Task: estimate the DFT (LDA) result for the (010) surface of MgZnO2 [Cm] (5.0 Å film) (remark: doubtful: it includes the strain energy of another functional's geometry).
Answer: γ_surf 1.42 J/m2

Task: estimate the PET-OMat-S (machine-learned potential) result for a (100)-oriented surface of Al2In2Sr [Imm2] (t_film = 4.7 Å).
Answer: γ_surf 0.58 J/m2

Task: estimate the PET-MAD-S 1.6 (machine-learned potential) result for a (11-20)-oriented surface of α-B2Mo (t_film = 13.6 Å).
Answer: γ_surf 1.97 J/m2

Q: What does RPBE give for a (11-20)-oriented surface of CuGaTe2 [R-3m] (t_film = 8.1 Å)?
A: The work function φ is 4.65 eV.

Q: What does SevenNet-l3i5 (machine-learned potential) give for As substituting for P in BaMn2P2 [I4/mmm] (1 in 10)?
A: The substitution energy is 0.60 eV.

Q: What does DFT (PBEsol) give for FeLi2NiO4 [I-4m2]?
A: The highest spin moment of any atom is 2.782 Bohr magnetons.

Task: estimate the DFT (r2SCAN) result for a (100) film of VO2 (about 11 Å thick).
Answer: work function φ 5.76 eV

Task: estimate the DFT (LDA) result for an isolated sheet of MoNbS4 [Pmma] (thickness of 2 layers).
Answer: work function φ 6.34 eV

Q: What does DFT (r2SCAN) give for Zr substituting for Ti in Ba2TiRuO6 [Fm-3m] (1 in 4)?
A: The electronic density of states near the Fermi level (within about 0.4 eV) is 0.214 states/eV per atom, the spin polarization around the Fermi energy is -97.12 %, the total magnetic moment per cell is 8 Bohr magnetons and the highest spin moment of any atom is 1.121 Bohr magnetons.

Task: estimate the DFT (r2SCAN) result for a neutral S vacancy in lautite (CuAsS) [Pnma] (24-atom cell).
Answer: avg. 1NN radial relaxation around the defect (+ outward, − inward) 0.258 Å and largest displacement of a host atom 0.487 Å

Q: What does DFT (PBE) give for a neutral tellurium-site vacancy (6-fold site) in a sheet of ordered Sb2S1.5Se0.5Te (20-atom simulation cell) (remark: doubtful)?
A: The work function φ is 4.51 eV.

Task: estimate the MACE-MPA-0+D3(BJ) (machine-learned potential) result for a neutral oxygen-site vacancy (site 4 of 5) in GeO7SiY2 [Cm] (33-atom cell, chemical potentials of the pure elements).
Answer: ΔE_f 4.43 eV